DFT results

[HSE12s] Mg₃La₄Ge (space group P4/mmm), (110) surface plane, d_slab = 13.9 Å (remark: doubtful: it includes the strain energy of another functional's geometry): surface energy = 0.81 J/m²
[r²SCAN+SOC] In₅Te₆ (space group C2/m), neutral Te monovacancy (site 2 of 2), 33-site supercell, μ_In at the In-rich limit (remark: doubtful: it includes the strain energy of another functional's geometry): defect formation enthalpy ΔHf = 0.86 eV
[LDA] wurtzite-derived Mg₂SbN₃, (100) surface plane, d_slab = 15.4 Å: calculated direct band gap = 1.611 eV
[WC] Nb₆WPt (space group I4/mmm): density of states within about 0.4 eV of the Fermi energy = 0.809 states/eV per atom
[PBEsol] ordered InP₀.₆Sb₀.₄ (space group Imm2): ΔHf = -0.12 eV/atom
[SOGGA] LaAu₁₀Ag₂ (space group P1̄), Ag-site Pb, on 1 of 4 sublattice sites: density of states within about 0.4 eV of the Fermi energy = 0.353 states/eV per atom
[HSE06] La₃Si₂C₂ (space group I4/mmm), (100) surface plane, d_slab = 7.6 Å (remark: doubtful: it includes the strain energy of another functional's geometry): surface energy = 1.15 J/m²
[r²SCAN+rVV10] shandite-type Pd₃Pb₂Se₂, neutral Se monovacancy, supercell size: 28 atoms, reference: pure elements: defect formation enthalpy ΔHf = 2.35 eV
[MACE-MPA-0 (machine-learned potential)] CaTaNO₂ (space group Pmc2₁): arithmetic mean of the Voigt and Reuss shear moduli = 55.49 GPa, Young's modulus (Voigt–Reuss–Hill average) = 144.2 GPa, Poisson's ratio (Hill) = 0.299, longitudinal wave velocity of the polycrystalline aggregate = 5.330 km/s, transverse wave speed cT in a polycrystalline solid = 2.853 km/s, elastic-constant Debye temperature TD = 403.4 K
[optB88-vdW] AgNCO (space group P2₁/m): calculated maximum gap around the Fermi energy = 3.028 eV, calculated highest occupied to lowest unoccupied eigenvalue gap = 3.028 eV
[PBEsol] Ag₂ZnCl₄ (space group I4̄), neutral Cl monovacancy, supercell size: 35 atoms, reference: pure elements: defect formation enthalpy ΔHf = 2.81 eV
[SCAN] VMoNi₈ (space group P4/m): density of states within about 0.4 eV of the Fermi energy = 1.176 states/eV per atom
[PBEsol] BaMg₂Au (space group Cmcm), (001) surface plane, d_slab = 8.4 Å: density of states within about 0.2 eV of the Fermi energy = 0.577 states/eV per atom
[r²SCAN] Sn₅GeSe₆ (space group C2/m), (010) surface plane, d_slab = 6.2 Å: electron work function = 4.29 eV
[r²SCAN+rVV10] IrRhNi₂Al₄ (space group R3̄m): ΔHf = -0.83 eV/atom
[r²SCAN] WIrCo₂ (space group Cmcm): density of states within about 0.2 eV of the Fermi energy = 0.434 states/eV per atom, near-EF spin polarization = 12.84 %, largest on-site spin moment = 1.064 μB
[r²SCAN] Ti₃Rh (space group Cmcm), (001) surface plane, d_slab = 17.5 Å: density of states within about 0.2 eV of the Fermi energy = 0.990 states/eV per atom
[HSE06] BaAs₂Te₂Se₆ (space group P1̄), neutral Se monovacancy (next to 2 As), simulation box of 33 atoms: calculated maximum gap around the Fermi energy = 0.638 eV, calculated highest occupied to lowest unoccupied eigenvalue gap = 0.638 eV
[r²SCAN] Zr2InAl (space group P4/mmm), Cd substituting for Al, 1 in 8: substitution energy = 0.87 eV
[mBEEF] CuMoO4-III (space group P-1) (remark: not the ground state): largest on-site spin moment = 0.688 μB
[optB88-vdW] ordered GeS₁.₅Se₀.₅ (space group Cm), S-site P (site 2 of 3), 8.33% P doping: total magnetization of the cell = 1 μB, largest on-site spin moment = 0.325 μB
[LC-ωPBE] Ag₃TaSe₂Te₂ (space group Cmm2): calculated maximum gap around the Fermi energy = 6.416 eV, calculated highest occupied to lowest unoccupied eigenvalue gap = 6.416 eV
[r²SCAN] Hf₄CuZn (space group P4/mcc): lattice parameter a = 6.799 Å, length of lattice vector c = 4.880 Å
[PBEsol] SrCaPtAu, (110) film, ~8 Å thick (remark: doubtful: the k-mesh, or the interpolation on it, may be too coarse): electron work function = 2.86 eV